Simulation summary

HISS gives V<sub>Si</sub>–V<sub>O</sub> in α-quartz SiO<sub>2</sub> (space group P3<sub>2</sub>21) (net spin moment: 0 μB for charge +2, 1 μB for charge +1, metastable defect configuration for charge +1) (remark: one charge is never the lowest (negative U); this method missed its lab check) a charge-state transition level (+2/+1) referenced to the VBM of 4.18 eV and a charge-state transition level (+2/+1) under the CBM of 4.80 eV.
PBEsol on rescaled r²SCAN geometries predicts that an unsupported 1.9-nm-thick nanosheet with (111) faces, made of Ag (space group Fm-3m) (8-atomic-layer-thick film) (remark: not checked against measurements) has an excess energy with respect to bulk at 0 K of 0.112 eV atom⁻¹ and an excess energy per unit nominal surface area at 0 K of 1.01 J/m^2.
ωB97M-V without VV10//ωB97X-D3(BJ) predicts that gaseous MoO2Br2 (name: dibromodioxomolybdenum) has a permanent dipole moment (PDM) of 1.26 D.
DFT-PBEsol predicts that ZrO<sub>2</sub> (polar orthorhombic Pca2₁) doped with Ba on 3.12% of the cation sublattice and charge-balanced by vacancies on 1.56% of O sites (-1% biaxial strain relative to the polar phase's (001) plane, lowest-energy orientation for this phase, one Zr<sub>31</sub>BaO<sub>63</sub> SQS cell) (remark: not checked against measurements) has a minimum pseudocubic lattice parameter of 5.002 Å, a pseudocubic lattice parameter b<sub>pc</sub>, with a<sub>pc</sub> ≤ b<sub>pc</sub> ≤ c<sub>pc</sub> of 5.132 Å and a longest pseudocubic lattice parameter of 5.223 Å.
ωB97M-V/SMD//B3LYP-D4 gives the aqueous cleavage of the Si-N bond of Si(OH)3-NHSi(OH)3 (a cluster model of silicon nitride) by water (helped by H3PO4) (3 further explicit waters, etchant at 1 mol/L, associative path) (remark: this method missed its lab check; the change with temperature is unreliable; ωB97M-V's Si-N barriers are far below those from measured etch rates) a largest free energy barrier at 80 °C measured from the reactants or any preceding minimum of 58.3 kJ mol⁻¹, a log10 of the Eyring rate constant per bond (s⁻¹) at 80 °C and 1 M etchant of 4.2, a largest free energy barrier at 160 °C measured from the reactants or any preceding minimum of 77.7 kJ mol⁻¹ and a log10 of the Eyring rate constant per bond (s⁻¹) at 160 °C and 1 M etchant of 3.6.
ωB97M-V//ωB97X-D3(BJ) predicts that the reaction MnH(CO)<sub>5</sub>(g) + e⁻ → MnH(CO)<sub>4</sub>⁻(g) + CO⁺(g) + e⁻ (remark: not checked against measurements; far from the other functionals) has a thermochemical threshold at 0 K of 13.97 eV.
HSE06 ΔSCF on r²SCAN geometries predicts that the point defect W<sub>Ga</sub> in ZnGaInO<sub>4</sub> (space group P2/m) (Ga and Zn ordered in rows, charge +3, atom: Ga with 4 O at 1.83 to 1.93 Å, 3.3 Å from the defect) (remark: such values missed their lab check, which had only other elements) has a Ga 2p BE shift vs. pristine crystal of 1.31 eV.
r²SCAN+rVV10//rev-vdW-DF2 predicts that *Si<sub>3</sub>H<sub>8</sub> → *SiH<sub>3</sub>SiHSiH<sub>3</sub> + *H on the Co/Si-terminated CoSi<sub>2</sub>(110) facet (remark: the same calculation in rev-vdW-DF2 missed its lab check; a lower path, on which other bonds change too, may exist; it probably has a faster way to split; only an estimate, as no saddle converged; a reactant or product has no intact minimum) has a TS energy vs. gas-phase reactant of -0.33 eV.